First-principles data

At the HSE06 level, Ta3Ni2 (I4/mmm, tetragonal) shows a theoretical bandgap energy of 0.00 eV.
According to HSE06, a (010) slab of Sr3PdCu (about 8 Å thick (on the ordered crystal's own axes)) has a theoretical bandgap energy of 0.00 eV.
According to HSE06, Zr2Ti3RuN6(010) (C2/m, monoclinic) (13.8 Å film) has a theoretical bandgap energy of 0.00 eV.
At the HSE06 level, SnGeSTe (Pm, monoclinic) shows a theoretical bandgap energy of 0.83 eV.